Computed values

We ran HSE on a neutral vacant oxygen site (site 1 of 2) in hexagonal FeBaO$_{3}$ (30-atom simulation cell) and found that its density of states within about 0.4 eV of the Fermi level is 0.007 states/eV per atom, its net spin moment of the cell is 22 μB and its largest spin moment on one atom is 4.047 μB.

We ran HSE on copper incorporated on the zinc sublattice in chalcopyrite zinc tin phosphide (I$\bar{4}$2d) (1 out of 8) (remark: doubtful: it includes the strain energy of another functional's geometry) and found that its substitution energy is 1.34 eV.